First-principles data

CH3C(O)O adsorbed on Mo(321) by rev-vdW-DF2 => net Bader charge on the adsorbate -0.67 e, work function change on adsorption (one adsorbate per 1.11 nm²) -0.54 eV, highest harmonic wavenumber of the adsorbate 3073 cm-1
SiH3SiH2 adsorbed on Ru(0001) with an O precoverage of 5.9 nm⁻², A = 1.02 nm² by rev-vdW-DF2 (remark: an adsorbate has partly split) => net Bader charge on the adsorbate 0.65 e, work function change on adsorption -0.60 eV, highest harmonic wavenumber of the adsorbate 2150 cm-1
tricarbonyl(1,3-cyclohexadiene)ruthenium adsorbed on amorphous SiO2 with 4.1 OH per nm², molecular adsorbate, areal density 0.69 nm⁻² by r2SCAN+rVV10 (remark: one small patch, and a learned potential made the glass; the surface is metastable, as it has a lower form) => net Bader charge on the adsorbate 0.03 e, vacuum level shift on adsorption -0.22 eV